Simulation summary

SbVO4 (I41/a) / PBEsol / photon energy at which the absorption coefficient reaches 10 μm⁻¹: 1.300 eV / reflectance R at λ = 589 nm: 29.09 % / RI at 589 nm: 3.091 / RI at 193 nm: 2.155 / imaginary refractive index (193 nm): 2.116
Ge2Te2Se (Cmc21) / SevenNet-l3i5 (machine-learned potential) (remark: doubtful: it relaxed to a cell whose proportions differ from the given one's by over 8%) / volume: 27.4 Å³ per atom